First-principles data

Within r²SCAN, B2NP (P-4m2) (-1% uniaxial strain along [001]) is found to have an average volume per atom of 8.7 A^3/atom.
Within PET-OMat-S (machine-learned potential), terbium yttrium silicide (TbY2Si6) (No. 166) (remark: not the ground state) is found to have an average volume per atom of 19.2 A^3/atom.
Ge2IBr3 (No. 164) was studied in rVV10, where its average volume per atom equals 31.7 A^3/atom.
Within r²SCAN, Al5AsSb4 (No. 119) is found to have an average volume per atom of 28.1 A^3/atom.